First-principles data

SevenNet-l3i5 (machine-learned potential) predicts that AsGa4N2P (I-42m) has an E_f of -0.13 eV/atom.
r2SCAN+SOC gives Au2InMgZn (P3m1) an E_f of -0.39 eV/atom.
GGA-PBEsol predicts that GeLa4Sn3 (Cm) has an E_f of -0.83 eV/atom.
PET-OMAD-S+D3(BJ) (machine-learned potential) gives Au3CsRb2Sb2 (R-3m) an E_f of -0.39 eV/atom.
GGA-PBEsol gives F6IrK2Na (Fm-3m) an E_f of -2.27 eV/atom.
SCAN gives Cl4KNa2Tl (P2/m) (remark: doubtful: it includes the strain energy of another functional's geometry) an E_f of -1.86 eV/atom.
GGA-PBEsol predicts that Al2SSe2 (Cm) has an E_f of -0.88 eV/atom.
SCAN gives Ta3W5 (Cmmm) an E_f of -0.10 eV/atom.